First-principles data

With PBEsol, we obtain for GaAlS2Se (Cm) a harmonic average of the effective mass of holes over crystal directions of 0.970 m0, a GH of 21.29 GPa, a Hill-averaged Young's modulus of 52.41 GPa, a Poisson's ratio from the Hill-averaged bulk and shear moduli of 0.231 and a polycrystalline longitudinal sound velocity of 4.142 km s⁻¹. Calculations on a free-standing 2D crystal of InGa2Te3 (Cm) (1 monolayer) with PBEsol+D3 yield a harmonic average of the effective mass of holes over crystal directions of 0.343 m0. Calculations on a free-standing 2D crystal of HfPt2S3Se3 (Cm) (1 monolayer) with r2SCAN+D3(BJ) yield a harmonic average of the effective mass of holes over crystal directions of 0.242 m0. Calculations on ZnSiSb2 (I-42d) with r²SCAN yield a harmonic average of the effective mass of holes over crystal directions of 0.124 m0. Calculations on B1 BaO with MVS yield a harmonic average of the effective mass of holes over crystal directions of 1.001 m0. With SCAN+rVV10, we obtain for Mg4Zn3CdTe8 (C2) a harmonic average of the effective mass of holes over crystal directions of 0.327 m0. Calculations on Cd2HgSSe2 (P3m1) with TASK yield a harmonic average of the effective mass of holes over crystal directions of 0.245 m0. Calculations on ZnIn4P4S (R3m) with r²SCAN yield a harmonic average of the effective mass of holes over crystal directions of 0.228 m0. With r²SCAN, we obtain for SrSn2Te3 (Immm) a harmonic average of the effective mass of holes over crystal directions of 0.140 m0. Calculations on Ag3Hg2In3Te6Se2 (P1) with HSE06 yield a harmonic average of the effective mass of holes over crystal directions of 0.155 m0 and a mixing energy relative to Ag3Hg2In3Te8 and Ag3Hg2In3Se8 in the P-4 structure of 8.894 meV/atom. Calculations on CdMg5O6 (Cm) with r²SCAN (remark: doubtful) yield a harmonic average of the effective mass of holes over crystal directions of 2.453 m0. With TASK, we obtain for Au2CuAgS8 (P2) a harmonic average of the effective mass of holes over crystal directions of 0.755 m0.